Computed values

Experimentally, unstrained B1 W2 (I4/mcm) has a band gap of 0 eV (a metal, no gap). With PBEsol, we obtain for B1 W2 (space group #140) (-2.25% uniaxial strain along [001]) a computed band gap of 0.00 eV.